DFT results

* YCu3O4 (Pm-3n), neutral C interstitial, 32-atom cell, from the pure elements: r2SCAN formation energy 3.87 eV
* SrAsH (R3m): GW (G0W0 from PBEsol) computed largest gap near EF 1.247 eV, computed HOMO-LUMO gap 1.247 eV